HSE06 gives an Ir-for-Ga substitution in beta-Ga₂O₃ (charge +2, spin 1, on the Ga site with 6 O at a mean 2.00 Å, about Cs symmetry, nucleus: Ir with 6 O at 1.91 to 2.01 Å, part of the defect and with the most spin) (remark: transition-metal guests' couplings missed their lab check; the orbital term is left out, and may be large; the isotropic part lacks core polarization; in a test radical the isotropic part was over 25% off the all-electron value) an anisotropic ¹⁹³Ir hyperfine constant b (A∥ = a + 2b) of 10.6 MHz.